First-principles data

## CsRbGeF6 (F-43m), (110) surface, 6.4 Å film
GGA-PBE results
surface energy γ: 0.12 J m⁻²

## FeCoB2 (iron cobalt boride) (P21/m), (010) surface plane, t_film = 9.0 Å
GGA-PBE results
calculated bandgap energy: 0.00 eV

## Bi2P2S3 (C2/m)
GGA-PBEsol results
remark: doubtful: the cells may differ in a second way, such as a distortion that only some of them made, so their differences needn't come from the stated change
density ρ: 6.459 g/cm³
mean nearest-neighbor separation: 2.595 Å
mean separation ⟨d⟩ between sulfur and its 3 closest neighbors: 2.418 Å

## NbMn intermetallic (R-3m), (10-10) surface plane, t_film = 6.0 Å
revPBE results
remark: doubtful: it includes the strain energy of another functional's geometry
surface energy γ: 1.99 J m⁻²

## PbCdTe2 (lead cadmium telluride) (R-3m), V_Pb× defect, supercell size: 28 atoms
GGA-PBEsol results
average outward movement of the atoms coordinating the defect site: 0.031 Å
maximum atomic displacement in the host lattice: 0.094 Å

## Sr2TiSnO6 (strontium titanium tin oxide) (P4/mbm), (100) surface plane, t_film = 5.7 Å
optB88-vdW results
remark: doubtful: it includes the strain energy of another functional's geometry
surface energy γ: 1.24 J m⁻²

## C49 TiSi2 (001) (Cmcm), t_film = 5.3 Å
LDA results
workfunction: 4.67 eV
expt.: TiSi2 (Fddd): work function 3.95 eV

## Cr (111) (Im-3m), t_film = 6.5 Å
GGA-PBEsol results
density of states within about 0.2 eV of the Fermi energy: 1.280 states/eV per atom